Computed values

Crystal  Case  Theory  Remark  Decimal log of the ratio of uptake rates on TiN(100) and on SiO2 at 150 °C  Decimal log of the ratio of uptake rates on TiN(100) and on SiO2 at 250 °C  Decimal log of the ratio of uptake rates on TiN(100) and on SiO2 at 350 °C
bare TiN(100) vs. amorphous SiO2 (4.1 OH nm⁻²)  initial uptake of HfCl4 after the inhibitor aniline (100 Pa; a full layer wherever it stays), at 10 Pa precursor  transition-state theory on r2SCAN+rVV10 (no better than guessing on published processes)  this method missed its lab check on sticking probabilities; first steps on ideal surfaces, not a film's selectivity; one patch of a glass that a learned potential made; the slab has a lower form; this approach missed its lab check on selectivity; uptake on TiN(100) is rough  -16.4  -14.2  -12.6